We ran PBE perturbation theory for the electronic part and Born charges, with r2SCAN-D4 force constants on TON-SiO2 (8 –CF2– linkers) and found that its static dielectric constant is 3.85.